Relaxed structures from a DFT study of interstitial Na at the Si core of the Frank partial of vacancy type in SiC (P63mc)

They can include metastable forms and reference structures, such as a clean host or a free molecule. Learned potentials proposed many of the starting structures, and made any amorphous part.

The defect in the dipole's cell (C360NaSi360, charge +1), relaxed in r2SCAN:
721
Lattice="15.9459 -19.0004 0.0069 16.0182 19.0004 0.1043 0 0 12.3107" pbc="T T T"
Si 19.469 -8.439 0.047
C 21.249 -9 0.05
C 19.474 -6.551 0.07
C 14.193 -6.487 0.05
Si 15.977 -5.93 0.068
Si 21.226 -5.876 0.071
C 16.026 -4.06 0.105
C 21.236 -4.008 0.09
C 10.708 -3.705 0.067
Si 17.787 -3.439 0.11
Si 12.546 -3.335 0.104
Si 21.328 -0.916 0.14
C 8.99 2.864 0.119
Si 21.247 3.994 0.147
C 10.69 5.603 0.116
Si 7.119 5.744 0.066
C 16.012 5.929 0.124
C 21.277 5.853 0.107
Si 12.459 6.371 0.119
Si 17.771 6.571 0.116
C 7.126 7.652 0.064
C 12.469 8.25 0.097
C 17.77 8.463 0.091
Si 10.66 8.675 0.086
Si 15.993 9.075 0.091
C 10.663 10.558 0.063
C 17.869 -1.566 0.151
C 12.69 -1.51 0.188
Si 10.98 -0.87 0.236
Si 16.128 -0.935 0.162
C 16.125 0.93 0.194
Si 14.388 1.55 0.209
Si 19.533 1.552 0.223
C 14.295 3.409 0.164
C 19.493 3.422 0.157
Si 10.735 3.744 0.154
Si 16.032 4.056 0.154
C 11.043 0.919 0.295
C 21.272 0.913 0.304
Si 9.223 1.024 0.399
Si 6.359 0.232 1.222
C 4.495 -0.355 1.344
C 7.998 -3.315 1.406
C 2.63 -2.901 1.442
Si 4.461 -2.304 1.417
Si 0.801 0.328 1.423
C 25.255 0.454 1.352
Si 27.239 0.614 1.432
C 16.788 -16.75 1.468
C 18.62 -14.199 1.519
C 13.237 -14.027 1.5
Si 15.038 -13.48 1.512
Si 20.409 -13.519 1.547
C 15.043 -11.565 1.542
C 9.731 -11.093 1.518
Si 13.287 -10.816 1.536
C 7.945 -8.383 1.501
Si 11.513 -8.143 1.538
C 6.164 -5.672 1.476
Si 7.97 -5.22 1.462
Si 25.456 -3.042 1.539
Si 24.148 -1.117 1.473
C 30.903 -0.303 1.535
C 6.351 2.286 1.479
Si 2.671 2.88 1.468
Si 14.993 16.756 1.549
C 20.401 -11.589 1.573
Si 18.608 -10.997 1.561
C 18.596 -9.097 1.58
C 13.265 -8.927 1.554
C 23.922 -8.751 1.599
Si 16.827 -8.457 1.576
Si 22.113 -8.315 1.594
C 16.84 -6.568 1.604
C 22.109 -6.446 1.608
C 11.518 -6.262 1.556
Si 18.604 -5.94 1.613
Si 13.337 -5.83 1.591
Si 23.853 -5.732 1.596
C 18.639 -4.066 1.642
C 13.395 -3.981 1.639
C 23.811 -3.909 1.588
Si 15.178 -3.418 1.65
Si 20.385 -3.41 1.64
Si 9.816 -3.009 1.61
C 29.132 -2.952 1.551
C 27.373 2.554 1.554
Si 29.205 3.046 1.573
Si 8.04 3.307 1.632
Si 23.876 3.81 1.576
C 8.03 5.217 1.618
C 23.933 5.652 1.589
Si 25.754 6.014 1.6
Si 9.778 6.094 1.646
Si 20.415 6.511 1.644
C 9.796 7.979 1.628
Si 7.981 8.369 1.605
C 15.125 8.421 1.634
C 20.419 8.392 1.622
Si 23.994 8.73 1.608
Si 13.33 8.935 1.631
Si 18.656 9.078 1.625
C 13.32 10.837 1.606
C 18.643 10.976 1.606
Si 11.511 11.288 1.6
Si 22.202 11.419 1.602
Si 16.86 11.631 1.603
C 11.497 13.208 1.586
C 16.843 13.555 1.581
Si 13.227 14.063 1.574
Si 18.642 14.174 1.575
C 15.275 -1.554 1.699
C 20.485 -1.548 1.682
Si 13.548 -0.915 1.725
Si 18.723 -0.938 1.694
Si 16.956 1.562 1.733
C 11.681 3.321 1.706
C 16.897 3.438 1.697
C 22.093 3.36 1.69
Si 13.411 3.988 1.697
Si 18.64 4.056 1.692
C 13.373 5.84 1.663
C 18.642 5.931 1.659
Si 15.126 6.534 1.659
C 9.949 -1.178 1.804
C 13.568 0.927 1.758
C 18.695 0.926 1.752
Si 11.828 1.506 1.809
Si 22.153 1.519 1.881
C 8.765 -0.067 2.046
C 7.283 -0.557 2.612
Si 24.455 1.299 2.835
Si 7.181 -2.508 2.9
Si 3.573 0.307 2.916
C 14.053 -16.675 3.005
Si 15.886 -16.087 3.013
C 15.919 -14.165 3.046
Si 12.386 -13.286 3.044
Si 8.846 -7.844 3.04
C 8.832 -5.946 3.018
Si 5.314 -4.945 3.007
C 5.346 -3.001 2.967
Na 26.054 -1.055 3.028
C 1.724 -0.323 2.953
C 28.114 -0.2 3.046
C 3.59 2.239 2.998
Si 5.408 2.908 3.026
Si 17.718 -13.552 3.062
C 17.718 -11.635 3.093
C 12.384 -11.378 3.07
Si 15.944 -10.965 3.087
Si 21.263 -10.889 3.121
Si 10.637 -10.562 3.06
C 15.934 -9.072 3.108
C 21.249 -9 3.129
C 10.599 -8.673 3.071
Si 14.177 -8.363 3.101
Si 19.47 -8.438 3.126
Si 24.796 -8.049 3.139
C 14.193 -6.486 3.128
C 19.476 -6.549 3.149
C 24.793 -6.173 3.136
Si 15.978 -5.93 3.146
Si 10.66 -5.568 3.095
Si 26.517 -5.287 3.132
C 10.708 -3.705 3.145
Si 22.975 -3.326 3.136
C 26.479 -3.344 3.119
Si 28.245 -2.413 3.102
C 23.155 -1.423 3.111
Si 29.992 0.378 3.074
C 24.701 3.104 3.096
Si 26.544 3.346 3.112
C 5.384 4.871 3.079
C 26.604 5.257 3.135
Si 7.119 5.744 3.144
Si 23.074 6.335 3.14
C 7.126 7.652 3.142
C 23.077 8.208 3.146
C 10.662 10.56 3.142
C 21.304 10.849 3.143
C 15.976 10.979 3.146
Si 14.178 11.542 3.142
Si 19.539 11.588 3.141
C 14.151 13.487 3.122
C 19.529 13.508 3.119
Si 15.935 14.184 3.117
C 15.909 16.117 3.095
Si 17.737 16.752 3.083
Si 21.228 -5.873 3.151
C 16.026 -4.059 3.183
C 21.243 -4.004 3.172
Si 17.787 -3.439 3.188
Si 12.547 -3.335 3.182
C 17.87 -1.566 3.229
Si 16.128 -0.935 3.24
Si 21.345 -0.916 3.228
C 8.99 2.864 3.197
C 14.295 3.409 3.241
C 19.493 3.421 3.235
Si 10.735 3.744 3.232
Si 21.247 3.993 3.226
Si 16.032 4.056 3.232
C 10.69 5.603 3.194
C 16.012 5.929 3.202
C 21.277 5.852 3.185
Si 12.458 6.371 3.197
Si 17.771 6.571 3.194
C 12.468 8.251 3.174
C 17.77 8.463 3.169
Si 10.659 8.675 3.164
Si 21.321 8.96 3.156
Si 15.993 9.075 3.169
C 12.691 -1.51 3.265
Si 10.98 -0.87 3.314
C 16.125 0.929 3.272
Si 14.388 1.55 3.287
Si 19.533 1.552 3.302
C 11.044 0.919 3.373
C 21.272 0.913 3.382
Si 9.224 1.025 3.476
Si 6.359 0.232 4.3
C 4.495 -0.356 4.422
C 16.788 -16.749 4.546
Si 7.97 -5.22 4.539
C 7.998 -3.315 4.484
C 2.63 -2.901 4.521
Si 4.461 -2.304 4.495
Si 0.801 0.328 4.503
C 25.251 0.48 4.458
Si 2.671 2.88 4.546
C 18.62 -14.199 4.597
C 13.238 -14.026 4.578
Si 15.038 -13.479 4.59
Si 20.409 -13.519 4.625
C 15.043 -11.565 4.62
C 9.731 -11.093 4.596
Si 18.608 -10.996 4.639
Si 13.287 -10.816 4.614
C 13.265 -8.927 4.632
C 7.945 -8.383 4.579
Si 11.513 -8.143 4.616
C 11.518 -6.262 4.634
C 6.164 -5.672 4.553
C 30.903 -0.303 4.617
Si 27.241 0.616 4.611
C 6.351 2.286 4.556
C 27.375 2.557 4.648
Si 14.994 16.756 4.636
C 20.401 -11.589 4.651
C 18.596 -9.097 4.658
C 23.923 -8.75 4.677
Si 16.827 -8.456 4.655
Si 22.114 -8.313 4.673
C 16.84 -6.568 4.682
C 22.111 -6.443 4.687
Si 18.604 -5.94 4.692
Si 13.337 -5.83 4.669
Si 23.856 -5.725 4.679
C 18.64 -4.066 4.72
C 13.395 -3.981 4.716
C 23.823 -3.9 4.679
Si 15.178 -3.418 4.728
Si 20.386 -3.409 4.721
Si 9.816 -3.009 4.687
Si 25.466 -3.014 4.702
C 29.132 -2.953 4.658
Si 24.156 -1.097 4.684
Si 29.206 3.048 4.655
Si 8.04 3.307 4.71
Si 23.876 3.809 4.659
C 8.03 5.217 4.696
C 23.933 5.651 4.668
C 13.373 5.84 4.741
C 18.642 5.931 4.736
Si 25.754 6.013 4.68
Si 9.777 6.094 4.724
Si 15.126 6.534 4.736
Si 20.415 6.511 4.722
C 9.796 7.979 4.706
Si 7.981 8.369 4.683
C 15.124 8.421 4.712
C 20.419 8.392 4.699
Si 23.994 8.73 4.686
Si 13.33 8.936 4.709
Si 18.656 9.077 4.703
C 13.32 10.838 4.685
C 18.643 10.976 4.684
Si 11.511 11.289 4.678
Si 22.202 11.419 4.68
Si 16.86 11.631 4.681
C 11.496 13.21 4.665
C 16.843 13.555 4.66
Si 13.227 14.064 4.663
Si 18.642 14.174 4.653
C 15.275 -1.554 4.776
C 20.486 -1.547 4.762
Si 13.548 -0.915 4.802
Si 18.723 -0.938 4.772
C 13.569 0.927 4.835
C 18.694 0.926 4.83
Si 16.955 1.562 4.811
C 11.681 3.321 4.783
C 16.897 3.438 4.774
C 22.094 3.359 4.769
Si 13.411 3.988 4.775
Si 18.64 4.056 4.77
C 9.949 -1.178 4.882
Si 11.828 1.506 4.886
Si 22.157 1.516 4.962
C 8.765 -0.067 5.124
C 7.283 -0.557 5.689
Si 24.475 1.29 5.936
C 5.346 -3.001 6.045
Si 7.181 -2.508 5.978
C 1.724 -0.323 6.032
Si 3.572 0.307 5.994
C 14.047 -16.685 6.083
Si 15.882 -16.092 6.091
C 15.916 -14.169 6.124
Si 17.716 -13.554 6.14
Si 12.385 -13.288 6.123
C 12.384 -11.378 6.148
Si 10.637 -10.562 6.138
C 10.599 -8.673 6.148
Si 8.846 -7.844 6.118
C 8.831 -5.946 6.096
Si 5.314 -4.945 6.085
C 28.077 -0.254 6.129
C 3.59 2.239 6.077
Si 5.408 2.908 6.104
C 17.717 -11.636 6.171
Si 15.943 -10.967 6.165
Si 21.263 -10.888 6.199
C 15.934 -9.072 6.186
C 21.25 -8.999 6.207
Si 14.177 -8.363 6.179
Si 19.47 -8.438 6.204
Si 24.797 -8.049 6.218
C 14.193 -6.487 6.206
C 19.476 -6.55 6.227
C 24.798 -6.174 6.214
Si 15.978 -5.93 6.224
Si 21.227 -5.874 6.231
Si 10.66 -5.568 6.173
Si 26.522 -5.283 6.214
C 10.708 -3.705 6.223
Si 22.971 -3.333 6.226
C 26.492 -3.347 6.21
Si 28.161 -2.337 6.18
C 23.127 -1.435 6.218
Si 29.98 0.364 6.156
C 24.699 3.103 6.178
Si 26.543 3.346 6.201
C 5.384 4.871 6.157
C 26.602 5.258 6.216
Si 7.118 5.744 6.221
Si 23.074 6.336 6.219
C 7.126 7.652 6.219
C 23.077 8.208 6.224
C 17.77 8.463 6.246
Si 10.66 8.675 6.242
Si 21.321 8.96 6.234
Si 15.993 9.075 6.246
C 10.663 10.559 6.22
C 21.304 10.849 6.221
C 15.976 10.979 6.224
Si 14.178 11.544 6.222
Si 19.539 11.588 6.219
C 14.151 13.486 6.204
C 19.529 13.508 6.197
Si 15.934 14.185 6.196
C 15.909 16.117 6.176
Si 17.736 16.752 6.163
C 16.026 -4.059 6.26
C 21.24 -4.006 6.252
Si 17.787 -3.439 6.266
Si 12.546 -3.335 6.259
C 17.869 -1.566 6.306
C 12.69 -1.51 6.343
Si 16.128 -0.935 6.317
Si 21.334 -0.915 6.315
C 8.99 2.864 6.275
C 14.295 3.409 6.319
C 19.493 3.422 6.313
Si 10.735 3.744 6.31
Si 21.247 3.993 6.304
Si 16.032 4.056 6.309
C 10.69 5.603 6.271
C 16.012 5.929 6.279
C 21.277 5.852 6.262
Si 12.458 6.371 6.275
Si 17.771 6.571 6.272
C 12.468 8.251 6.252
Si 10.979 -0.869 6.391
C 16.125 0.93 6.35
Si 14.388 1.55 6.364
Si 19.533 1.552 6.38
C 11.043 0.919 6.45
C 21.271 0.914 6.461
Si 9.223 1.024 6.554
Si 6.359 0.232 7.378
C 4.496 -0.356 7.5
C 25.259 0.457 7.51
C 16.786 -16.751 7.624
C 6.165 -5.672 7.631
Si 7.97 -5.22 7.617
C 7.998 -3.315 7.561
C 2.63 -2.901 7.599
Si 4.46 -2.304 7.573
Si 0.798 0.327 7.58
Si 27.19 0.538 7.644
C 6.351 2.285 7.634
Si 2.669 2.879 7.624
C 18.619 -14.2 7.675
C 13.234 -14.034 7.655
Si 15.034 -13.484 7.668
Si 20.408 -13.519 7.703
C 15.041 -11.568 7.697
C 20.401 -11.589 7.729
C 9.73 -11.093 7.674
Si 18.607 -10.997 7.717
Si 13.286 -10.818 7.692
C 18.596 -9.097 7.736
C 13.264 -8.928 7.71
Si 16.827 -8.457 7.732
C 7.944 -8.383 7.656
Si 11.513 -8.143 7.694
C 11.517 -6.262 7.712
Si 13.336 -5.83 7.747
Si 25.492 -2.984 7.75
C 29.11 -2.933 7.72
Si 24.225 -1.107 7.707
C 30.899 -0.304 7.694
C 27.366 2.526 7.719
Si 29.192 3.033 7.731
Si 23.875 3.809 7.738
C 23.933 5.652 7.746
C 11.498 13.207 7.744
C 16.843 13.555 7.738
Si 13.219 14.082 7.736
Si 18.642 14.174 7.731
Si 14.977 16.756 7.71
C 23.923 -8.751 7.755
Si 22.116 -8.312 7.751
C 16.84 -6.568 7.759
C 22.115 -6.442 7.765
Si 18.604 -5.94 7.769
Si 23.862 -5.721 7.756
C 18.638 -4.066 7.799
C 13.395 -3.982 7.794
C 23.84 -3.899 7.754
Si 15.177 -3.418 7.805
Si 20.384 -3.409 7.8
Si 9.816 -3.009 7.765
C 20.479 -1.548 7.843
Si 8.04 3.307 7.787
C 22.093 3.36 7.846
Si 18.64 4.056 7.847
C 8.03 5.217 7.773
C 13.373 5.839 7.818
C 18.642 5.931 7.814
Si 25.753 6.013 7.759
Si 9.778 6.093 7.802
Si 15.126 6.534 7.814
Si 20.414 6.511 7.799
C 9.797 7.978 7.783
Si 7.981 8.369 7.76
C 15.125 8.421 7.79
C 20.418 8.392 7.777
Si 23.994 8.73 7.764
Si 13.33 8.935 7.787
Si 18.656 9.078 7.781
C 13.32 10.837 7.763
C 18.643 10.976 7.762
Si 11.512 11.289 7.757
Si 22.202 11.419 7.757
Si 16.86 11.631 7.759
C 15.274 -1.554 7.853
Si 13.547 -0.915 7.88
Si 18.72 -0.938 7.852
C 13.568 0.927 7.913
C 18.694 0.927 7.909
Si 16.956 1.562 7.889
C 11.681 3.321 7.861
C 16.896 3.438 7.852
Si 13.411 3.988 7.852
C 9.949 -1.178 7.959
Si 11.828 1.506 7.964
Si 22.163 1.516 8.037
C 8.765 -0.067 8.202
C 7.283 -0.557 8.767
Si 24.477 1.279 8.991
C 5.347 -3.002 9.122
Si 7.182 -2.508 9.055
C 1.723 -0.324 9.108
Si 3.572 0.307 9.071
C 14.043 -16.689 9.16
Si 15.878 -16.095 9.168
C 15.914 -14.171 9.202
Si 17.715 -13.555 9.217
Si 12.383 -13.291 9.199
C 17.716 -11.637 9.248
C 12.383 -11.38 9.226
Si 15.942 -10.968 9.242
Si 10.637 -10.562 9.216
C 10.6 -8.673 9.226
Si 8.846 -7.844 9.195
C 8.832 -5.946 9.174
Si 5.314 -4.945 9.162
C 28.061 -0.269 9.196
Si 29.967 0.36 9.228
C 3.589 2.238 9.154
Si 5.408 2.908 9.181
C 5.384 4.871 9.234
Si 17.732 16.751 9.239
Si 21.263 -10.888 9.276
C 15.934 -9.073 9.264
C 21.25 -8.999 9.284
Si 14.176 -8.364 9.256
Si 19.47 -8.438 9.281
Si 24.798 -8.049 9.294
C 14.192 -6.487 9.283
C 19.477 -6.549 9.304
C 24.8 -6.176 9.292
Si 15.977 -5.93 9.301
Si 21.23 -5.872 9.307
Si 10.66 -5.568 9.25
Si 26.521 -5.279 9.287
C 16.024 -4.06 9.338
C 21.246 -4.004 9.327
C 10.708 -3.705 9.3
Si 17.784 -3.439 9.343
Si 12.546 -3.335 9.337
Si 22.982 -3.325 9.289
C 26.492 -3.344 9.28
Si 28.158 -2.335 9.255
C 23.148 -1.427 9.264
C 24.698 3.095 9.252
Si 26.544 3.333 9.267
C 26.601 5.252 9.291
C 10.69 5.603 9.349
Si 7.118 5.744 9.299
C 21.276 5.852 9.34
Si 23.073 6.335 9.296
Si 17.771 6.571 9.349
C 7.126 7.652 9.297
C 12.469 8.25 9.33
C 23.077 8.208 9.302
C 17.769 8.463 9.324
Si 10.66 8.674 9.319
Si 21.321 8.96 9.312
Si 15.993 9.076 9.324
C 10.663 10.557 9.297
C 21.304 10.849 9.299
C 15.975 10.98 9.302
Si 14.176 11.547 9.297
Si 19.539 11.588 9.296
C 14.148 13.492 9.277
C 19.529 13.508 9.274
Si 15.932 14.186 9.272
C 15.904 16.117 9.25
C 17.864 -1.566 9.383
C 12.69 -1.51 9.42
Si 16.125 -0.935 9.394
Si 21.349 -0.916 9.384
C 16.124 0.93 9.428
Si 14.388 1.55 9.442
C 8.99 2.864 9.352
C 14.295 3.409 9.396
C 19.493 3.421 9.391
Si 10.735 3.744 9.387
Si 21.247 3.993 9.381
Si 16.032 4.056 9.387
C 16.012 5.929 9.357
Si 12.459 6.371 9.353
Si 10.98 -0.87 9.469
C 11.043 0.919 9.528
C 21.276 0.914 9.538
Si 19.536 1.551 9.457
Si 9.223 1.024 9.631
Si 6.359 0.232 10.455
C 7.998 -3.315 10.639
Si 4.46 -2.304 10.649
C 4.495 -0.356 10.577
C 25.257 0.457 10.582
C 16.786 -16.751 10.701
C 13.234 -14.034 10.733
Si 15.034 -13.485 10.745
C 7.945 -8.382 10.734
C 6.165 -5.672 10.709
Si 7.97 -5.22 10.695
C 2.63 -2.901 10.675
Si 0.798 0.326 10.656
Si 27.189 0.538 10.705
C 6.351 2.285 10.712
Si 2.669 2.879 10.701
C 18.619 -14.2 10.752
Si 20.408 -13.519 10.78
C 15.041 -11.568 10.775
C 20.4 -11.59 10.806
C 9.73 -11.093 10.751
Si 18.607 -10.997 10.794
Si 13.286 -10.818 10.768
C 18.596 -9.098 10.813
C 13.264 -8.928 10.787
C 23.923 -8.752 10.832
Si 16.827 -8.457 10.809
Si 22.116 -8.312 10.827
Si 11.513 -8.143 10.771
C 16.839 -6.568 10.836
C 22.114 -6.442 10.842
C 11.517 -6.262 10.789
Si 18.603 -5.94 10.845
Si 13.336 -5.83 10.824
Si 23.862 -5.723 10.83
C 23.839 -3.9 10.826
Si 9.816 -3.009 10.843
Si 25.491 -2.987 10.815
C 29.109 -2.934 10.799
Si 24.225 -1.109 10.76
C 30.899 -0.305 10.768
C 27.366 2.526 10.795
Si 29.191 3.032 10.807
Si 23.876 3.806 10.812
C 23.933 5.65 10.823
Si 25.753 6.013 10.833
Si 7.981 8.368 10.838
Si 23.994 8.73 10.841
C 13.321 10.836 10.839
C 18.643 10.976 10.839
Si 11.513 11.287 10.832
Si 22.202 11.419 10.835
Si 16.86 11.631 10.836
C 11.499 13.204 10.817
C 16.843 13.555 10.814
Si 13.219 14.081 10.811
Si 18.641 14.174 10.808
Si 14.977 16.756 10.785
C 18.637 -4.067 10.874
C 13.395 -3.982 10.872
Si 15.177 -3.418 10.883
Si 20.381 -3.41 10.87
C 15.274 -1.554 10.932
C 20.475 -1.548 10.91
Si 18.718 -0.938 10.924
Si 8.04 3.307 10.865
C 11.681 3.321 10.939
C 16.896 3.438 10.93
C 22.093 3.359 10.924
Si 13.411 3.988 10.93
Si 18.64 4.056 10.924
C 8.03 5.217 10.851
C 13.373 5.839 10.896
C 18.642 5.931 10.892
Si 9.778 6.093 10.88
Si 15.126 6.534 10.892
Si 20.414 6.511 10.877
C 9.797 7.978 10.861
C 15.125 8.42 10.867
C 20.418 8.392 10.855
Si 13.331 8.935 10.864
Si 18.656 9.078 10.858
C 9.949 -1.178 11.037
Si 13.547 -0.915 10.958
C 13.568 0.927 10.991
C 18.694 0.927 10.985
Si 11.828 1.506 11.042
Si 16.955 1.562 10.966
Si 22.162 1.516 11.115
C 8.765 -0.067 11.279
C 7.283 -0.557 11.845
Si 7.181 -2.508 12.133
Si 3.572 0.307 12.148
Si 24.477 1.281 12.061
C 14.046 -16.686 12.237
Si 15.882 -16.093 12.245
Si 5.314 -4.945 12.24
C 5.346 -3.002 12.2
C 1.723 -0.323 12.185
C 3.589 2.238 12.231
C 15.916 -14.169 12.279
Si 17.716 -13.554 12.294
Si 12.385 -13.288 12.275
C 17.717 -11.636 12.326
C 12.384 -11.379 12.303
Si 15.943 -10.967 12.319
Si 10.637 -10.562 12.293
C 15.934 -9.073 12.341
C 10.599 -8.673 12.304
Si 14.177 -8.363 12.333
Si 8.846 -7.844 12.273
C 8.832 -5.946 12.251
Si 10.66 -5.568 12.328
C 26.493 -3.355 12.346
Si 28.161 -2.339 12.33
C 23.116 -1.436 12.306
C 28.074 -0.256 12.264
Si 29.979 0.363 12.301
Si 5.408 2.908 12.259
C 24.7 3.095 12.33
Si 26.543 3.346 12.334
C 5.384 4.871 12.312
Si 15.934 14.185 12.349
C 15.909 16.117 12.325
Si 17.735 16.752 12.315
Si 21.263 -10.889 12.353
Si 24.797 -8.051 12.371
C 24.798 -6.177 12.369
Si 26.524 -5.29 12.359
Si 22.964 -3.336 12.351
C 26.602 5.258 12.366
Si 23.073 6.336 12.372
C 23.077 8.208 12.379
Si 21.321 8.96 12.389
C 21.304 10.849 12.376
C 15.976 10.979 12.379
Si 14.178 11.543 12.372
Si 19.539 11.588 12.374
C 14.151 13.486 12.35
C 19.529 13.508 12.352
